First-principles data

optB88-vdW//rev-vdW-DF2 run on formation of Al(N(CH₃)₂)3* and F* from Al(N(CH₃)₂)3F* on the RuAl(100) slab terminated by Al atoms (remark: this method puts whole depositions too far uphill) finished: ΔE of reaction with adsorbates at infinite separation = 0.23 eV
r2SCAN+rVV10//rev-vdW-DF2 run on reaction Si₃H₈* → SiH₃SiH₂* + SiH₃* on Si-terminated IrSi(011) (axes b < a < c) (remark: not checked against measurements; an adsorbate has partly split) finished: ΔE of reaction with adsorbates at infinite separation = -3.55 eV
r2SCAN-D4//ωB97X-D3(BJ) run on gas-phase dissociative ionization e⁻ + SiMe(OH)3 → Si(OH)3⁺ + CH3 + 2 e⁻ (remark: not checked against measurements) finished: 0 K thermochemical limit for the reaction = 10.65 eV
LC-ωPBE-D3(BJ)/SMD//B3LYP-D4 run on H₂SO₄-mediated water attack that cleaves the Si–O bond of Si(CH₃)₃-OSiH₃ (a molecular model of a low-κ organosilicate) in aqueous solution, 3 more waters included explicitly, 1 mol dm⁻³ etchant with its components already associated, proceeds associatively (remark: this method missed its lab check) finished: G_rel of the reactant complex (RC) at 25 °C, with the infinitely separated reactants set to zero = 23.9 kJ/mol, Gibbs free energy difference ΔG at 25 °C of transition state 1 (Si-O formation accompanied by H transfer) with respect to the sum of the isolated reactants = 91.4 kJ/mol, G_rel of the intermediate (adduct, 25 °C, separated reactants as reference) = 85.7 kJ/mol, G(TS2) − G(separated reactants) for Si–O bond breaking with H transfer at 25 °C = 86.8 kJ/mol, relative Gibbs energy of the post-reaction complex (25 °C, separated reactants as zero) = 35.4 kJ/mol
r2SCAN+rVV10//rev-vdW-DF2 run on Al(CH3CH(CH2)CH3)3F adsorbed on Al-terminated γ-TiAl(110) (remark: the same calculation in rev-vdW-DF2 missed its lab check; the slab's lower magnetic state isn't used) finished: formation energy referenced to solid Al and gas-phase CH₄, HF and H₂ = 5.41 eV
r2SCAN + a Boltzmann size-effect model run on Heusler Ru₂NbAl, monocrystalline with (001) top facet, current flow along [110], zero surface specularity (remark: not checked against measurements; its bulk resistivity comes from a calculation that missed its lab check; it has a gap in HSE06, so may be no metal) finished: line resistivity at 295 K (5 nm CD, aspect ratio 1) = 525 μΩ cm, line resistivity at 295 K (10 nm CD, aspect ratio 1) = 290 μΩ cm, line resistivity at 295 K (20 nm CD, aspect ratio 1) = 170 μΩ cm
LDA run on t-phase (P42/nmc) HfO₂ with Y and Sc dopants on 3.12% and 3.12% of the cation sites and compensating vacancies on 1.56% of the O sublattice, zero stress, one Hf₃₀YScO₆₃ special quasirandom structure (SQS) (remark: the same calculation in r2SCAN+rVV10 missed its lab check; the tetragonal cell is distorted, and is tetragonal only on average) finished: ΔE relative to the polar Pca2_1 phase = 30.6 meV per formula unit
RPBE//rev-vdW-DF2 run on the reaction RhCl(PF3)* → RhCl* + PF3* on Rh(111) precovered with 6.0 N per nm², 1.01 nm² cell (remark: the layer rearranges into a lower form than its reference; the layer has a lower arrangement that the search missed) finished: reverse activation energy relative to the separately adsorbed products = 1.28 eV